We ran r2SCAN meta-GGA on Au2PbPSb (Amm2) (+1.2% uniaxial strain along [010]) and found that its near-Fermi-level density of states (DOS, window half-width ≈ 0.2 eV) is 0.350 states/eV per atom.

We ran GFN1-xTB (tight binding) on ordered InP$_{0.625}$As$_{0.25}$Sb$_{0.125}$ (R3m) and found that its atomic volume is 27.7 Å^3/atom.

We ran DFT (PBE) on KSrZrBiO$_{6}$ (F$\bar{4}$3m) and found that its atomic volume is 14.7 Å^3/atom.

We ran DFT (PBE) on a two-dimensional crystal of GeSe (germanium(II) selenide) (isotropic in-plane strain of +1.5%) (remark: without LO-TO splitting) and found that its maximum zone-center phonon frequency (no LO-TO splitting) is 231 cm^-1.

When HfTiW2Mo2 (Imm2) is calculated with r2SCAN meta-GGA, the atomic volume is 17.6 Å^3/atom.

We ran DFT (PBE) on Sc$_{4}$YAl$_{2}$N$_{7}$ (R3m) (under 4 GPa) and found that its atomic volume is 10.9 Å^3/atom.

When In$_{2}$Ga$_{3}$AlP$_{6}$ (Cm) is calculated with PET-OMAD-S (machine-learned potential), the bulk modulus is 73 GPa.

When Fe$_{2}$PdMn (P3m1) ((0001) plane strained biaxially by +2%) is calculated with DFT (PBEsol) (remark: not the ground state; doubtful), the net spin moment is 0.51 μB/atom.

We ran DFT (PBE) on WSiC$_{2}$ (P3m1) ((10$\bar{1}$0) plane strained biaxially by +2.4%) and found that its unit-cell parameter c is 11.42 Å, its crystallographic density D$_{x}$ is 8.095 g/cc, its nearest-neighbor distance averaged over all atoms is 1.964 Å, its minimum distance from W to its nearest neighbors is 2.056 Å, its longest W–neighbour distance in the first coordination sphere is 2.160 Å and its strain along the (10$\bar{1}$0) plane normal is -1.484 %.

We ran rSCAN on CsVI$_{3}$ (P6$_{3}$/mmc) (ferromagnetic configuration) and found that its net spin moment is 0.60 μB/atom.

When Hf3ZrO8 (P-4m2) (on the lattice of Hf3TiO8) is calculated with r2SCAN meta-GGA, the computed minimum direct band gap is 5.047 eV.

When TaVN$_{2}$ (P$\bar{6}$) (uniaxial [1$\bar{1}$00] strain of +0.75%) is calculated with DFT (PBE), the ⟨ε$_{⊥}$⟩ is -0.196 %.